* SiICH3* ⟶ SiCH3* + I* on the Si-terminated ZrSi2(021) surface (c < a < b): optB88-vdW//rev-vdW-DF2 (remark: the same calculation in rev-vdW-DF2 missed its lab check) activation energy (E_a) relative to the adsorbed reactant state 0.13 eV
* ruthenium [P6_3/mmc], adsorbed atomic S on the (0001) surface, bulk-terminated (01-19) vicinal with A and B steps in alternation, average terrace 10.5 Å, step-bound S at the A step (square-microfacet close-packed step), S spacing 8.1 Å along the step, 2 foot + 2 edge + 1 terrace Ru neighbours: GGA-PBEsol (remark: not checked against measurements) energy relative to the most stable terrace site -0.33 eV